Compound & System & Method & Remark & ¹⁷O quadrupolar coupling constant C_Q [MHz] \\
\hline
InGaZnO₄ in the amorphous state & O atom (bonded to 1 In and 2 Zn; 3.27 Å from the defect) at interstitial H (charge -1; as a hydroxyl; nearest metals Zn at 2.4 Å, Zn at 2.4 Å, Zn at 2.5 Å, In at 2.7 Å and Ga at 2.8 Å) & LAK on r2SCAN geometries & such values missed their lab check; a learned potential made the glass; metals trap two of the electrons, and in HSE06 such forms are almost never as stable as charge +1; includes a lasting rearrangement of the glass & 4.85 \\